Compound & Space group & Case & Method & Remark & Surface energy [J m⁻²] \\
\hline
Ni$_{13}$Pt$_2$ & P$\bar{1}$ & (1$\bar{1}$0) surface plane & r²SCAN & - & 1.99 \\
VZn2 & P6/mmm & (11-20) surface & r2SCAN+D4 & - & 1.79 \\
Bi$_2$Fe$_4$O$_9$ & Pbam & (100) surface plane & r2SCAN+U & - & 0.86 \\
Sb2Te3 & R-3m & (01-12) surface & r2SCAN+rVV10 & - & 0.43 \\
arsenic triselenide & R$\bar{3}$m & (0001) surface plane & r2SCAN+D4 & - & 0.14 \\
Fe$_5$B$_2$P & I4/mcm & (102) surface plane & r²SCAN & - & 2.11 \\
KMnP & P63/mmc & (10-10) surface & r²SCAN & perhaps lowered by a distortion & 0.46 \\
Ba$_2$Sb$_2$Te$_5$ & P2$_1$2$_1$2$_1$ & (010) surface plane & r²SCAN & - & 0.24 \\
LaTh$_2$Sb$_3$Te & Cc & (110) surface plane & r2SCAN+rVV10 & - & 1.03 \\
MnGeO$_4$ & Pmn2$_1$ & (010) surface plane & r2SCAN+U & - & 1.12 \\
CaIn2Sb2 & R-3m & (10-11) surface & r2SCAN+rVV10 & - & 0.69 \\
Zr$_5$Pt$_3$C & P6$_3$/mcm & (11$\bar{2}$2) surface plane & r²SCAN & - & 1.85 \\
naphthalene (C$_{10}$H$_8$) & - & (100) surface plane & r2SCAN+rVV10 & - & 0.12 \\
Co3Zn & Fm-3m & (100) surface & r²SCAN & - & 1.98 \\
Sr4Ru2WO12 & R-3 & (0001) surface & r²SCAN & - & 0.66 \\
Rb3LaF6 & P21/c & (011) surface & r²SCAN & - & 0.29 \\
Li23Mg6V3N16 & I-43m & (111) surface & r²SCAN & - & 0.66 \\
K$_2$Na$_2$VMo$_3$O$_{12}$ & Fmmm & (011) surface plane & r²SCAN & perhaps lowered by a distortion & 0.66 \\
TiW$_2$Co & Fm$\bar{3}$m & (221) surface plane & PBEsol & - & 2.75 \\
MnFe2Pd & Immm & (013) surface & r²SCAN & - & 1.87 \\
NbV3Cr4Al4 & P-3m1 & (11-20) surface & r²SCAN & - & 2.07 \\
Mn$_3$PdF$_8$ & R$\bar{3}$ & (02$\bar{2}$1) surface plane & r2SCAN+U & - & 0.63 \\
V$_2$SiO$_4$ & Fddd & (111) surface plane & r²SCAN & - & 0.82 \\
Be$_4$Ga$_2$Ge$_3$SiN$_{10}$ & P2$_1$ & (10$\bar{1}$) surface plane & r²SCAN & - & 2.02 \\